DFT results

- Ag<sub>2</sub>Mg<sub>2</sub>AlV<sub>3</sub>O<sub>12</sub> (120) surface (space group Cc, monoclinic): DFT-PBEsol specific surface energy 0.69 J/m2
- Hf8N (space group Pnnm), (001) surface: DFT (r2SCAN) specific surface energy 2.17 J/m2
- delta′-LiAl3 (space group Pm-3m), (110) surface: DFT (r2SCAN) specific surface energy 0.94 J/m2
- Ba<sub>2</sub>Sc<sub>3</sub>Sn<sub>2</sub>O<sub>2</sub> (105) surface (space group I4/mmm, tetragonal): DFT (r2SCAN) specific surface energy 0.71 J/m2
- CaSc<sub>4</sub>O<sub>6</sub> (110) surface (space group C2/m, monoclinic): DFT (r2SCAN) specific surface energy 1.46 J/m2
- Ag<sub>3</sub>AsO<sub>4</sub> (silver(I) arsenate) (space group P-43n, cubic), (100) face: DFT (r2SCAN) specific surface energy 0.46 J/m2
- millerite-type nickel selenide (10-10) surface: DFT (r2SCAN) specific surface energy 0.51 J/m2
- SrCdSn (11-20) surface (space group P-62m, hexagonal): DFT (r2SCAN) specific surface energy 0.74 J/m2
- Cu<sub>3</sub>Ga (10-10) surface (space group P6<sub>3</sub>/mmc, hexagonal): r2SCAN+rVV10 specific surface energy 1.53 J/m2
- Hf<sub>5</sub>Pb<sub>2</sub>B<sub>8</sub> (0001) surface (space group R-3m, rhombohedral): DFT (r2SCAN) specific surface energy 0.14 J/m2
- Re7Os (space group Fm-3m), (110) surface: DFT (r2SCAN) specific surface energy 3.26 J/m2
- Ca<sub>8</sub>Ga<sub>12</sub>O<sub>25</sub>(O<sub>2</sub>) (space group Amm2, orthorhombic), (011) face: DFT (r2SCAN) specific surface energy 1.11 J/m2
- LiMg<sub>4</sub>Zn<sub>2</sub>AlO<sub>8</sub> (001) surface (space group I4/mmm, tetragonal): r2SCAN+rVV10 specific surface energy 1.18 J/m2
- TiTaFe<sub>4</sub>Al<sub>2</sub> (111) surface (space group P4/mmm, tetragonal): DFT (r2SCAN) specific surface energy 2.42 J/m2
- ordered OsGe<sub>0.5</sub>Si<sub>0.5</sub> (10-1) surface (space group P2<sub>1</sub>, monoclinic): DFT (r2SCAN) specific surface energy 2.04 J/m2
- WNiB (111) surface (space group C2/m, monoclinic), no spin: DFT (r2SCAN) specific surface energy 3.09 J/m2